{"compound": "Mg7Se5Te2", "space_group": "No. 160", "system": "uniaxially strained by +2% along [11-20]", "method": "DFT-PBEsol", "hole effective mass m_h* harmonically averaged over directions [m0]": 0.505, "E_strain [meV atom⁻¹]": 1.324, "uniaxial stress (+ tensile, − compressive) [GPa]": 0.758}
{"compound": "Hf4PtPd", "space_group": "P4/mmm", "method": "PBEsol+DMFT", "maximum long-time d-shell magnetic moment in the paramagnetic phase [Bohr magnetons]": 0.000, "largest equal-time local magnetic moment of any d shell [Bohr magnetons]": 0.809, "quasiparticle mass enhancement factor m*/m_b": 1.004}
{"compound": "C10H12N2O8S2", "space_group": "P-1", "system": "-1% biaxial strain in the (001) plane", "method": "HSE06+D3", "unit cell dimension a [Å]": 6.668, "cell length b [Å]": 6.968, "unit cell dimension c [Å]": 8.004, "mass per unit volume [g/cm³]": 1.686, "average nearest-neighbor distance [Å]": 1.179, "shortest H nearest-neighbour distance [Å]": 1.037}
{"compound": "RuPrNaH6", "space_group": "No. 216", "method": "GAM", "DOS within ~0.4 eV of E_F [states/eV per atom]": 0.856, "spin polarization around the Fermi energy [%]": 96.98, "largest local magnetic moment (spin contribution) [Bohr magnetons]": 2.178}